r2SCAN+rVV10 gives a Pd₇Se₄(100) [P2₁2₁2]/GeSb₂Te₄(0001) [R3̄m] stack (remark: this method failed a lab check: work of separation) a work of separation of 1.02 J/m².

HSE06 with r2SCAN's spin-orbit shift gives ZrSe2 on Mo0.5W0.5S2 a computed lower sheet's gap of 2.05 eV and a computed upper sheet's gap of 1.08 eV.

r2SCAN+rVV10 predicts that the 2D heterostructure MgCl₂/PtTe₂ has a binding energy of 10.1 meV/Å², a spacing of 3.70 Å and an interface dipole of -0.141 eV.

r2SCAN+rVV10 with HSE06 band edges gives the Zn₂SnO₄(001) [Imma] [spinel (100)]/AgAlSe₂(101) [I4̄2d] interface a valence offset (film less substrate) of -1.39 eV and a conduction offset (film less substrate) of -0.885 eV.

r2SCAN+rVV10 predicts that P63/mmc La(0001) on I4/mcm CuAl2(211) has a work of separation of 2.49 J/m², a shortest distance across of 2.87 Å and a contact potential of -0.874 eV.

r2SCAN+rVV10 with HSE06 band edges predicts that WS2 on HfS2 has an electron barrier from the lower sheet into the upper of 1.06 eV.

r2SCAN+rVV10 with HSE06 band edges predicts that the Li₂S(111) [Fm3̄m]/AlP(111)A [F4̄3m] interface, fit 2 has a valence offset (film less substrate) of -1.38 eV and a conduction offset (film less substrate) of 0.679 eV.

HSE06 with spin–orbit coupling predicts that Zn0.5625Cd0.4375S/ZnSe on ZnSe(001) has an electron barrier from the first layer into the second of 0.318 eV, a hole barrier from the first layer into the second of -0.596 eV, a computed first layer's gap of 2.60 eV and a computed second layer's gap of 2.32 eV.